Simulation summary

| Compound | System | Method | Remark | Quadrupole coupling C_Q of ¹⁷O [MHz] | Field-gradient asymmetry η |
|---|---|---|---|---|---|
| amorphous form of InGaZnO₄ | O atom (bonded to 1 In, 2 Ga and 1 Zn; 3.76 Å from the defect) at an O vacancy (charge 0; the missing O was bonded to 1 In, 1 Ga and 1 Zn; nearest metals In at 1.8 Å, Zn at 1.9 Å, Ga at 2.3 Å, In at 2.9 Å and In at 3.5 Å) | DFT-r2SCAN | such values missed their lab check; a learned potential made the glass | -3.24 | 0.32 |